[r2SCAN-D4//ωB97X-D3(BJ)] the gas-phase abstraction Ta(N(CH3)2)5 + CH3 → Ta(CH3NCH2)(N(CH3)2)4 + CH4 (remark: the same calculation in ωB97M-V missed its lab check on transition metals' reaction enthalpies): reaction enthalpy ΔHr (298 K) = -75.4 kJ/mol
[CCSD(T)//ωB97X-D3(BJ)] gas-phase conversion of WBr5 to WBr4Cl via protonolysis by HCl with release of HBr (remark: the same calculation in ωB97M-V missed its lab check on transition metals' reaction enthalpies; strong spin-orbit coupling is left out): reaction enthalpy ΔHr (298 K) = 4.0 kJ/mol